At the LDA level, RbLi2InBr5Cl [#1] (remark: doubtful: it includes the strain energy of another functional's geometry) shows a ΔE_mix vs. R-3 RbLi2InCl6 and R-3 RbLi2InBr6 of 0.769 meV atom⁻¹.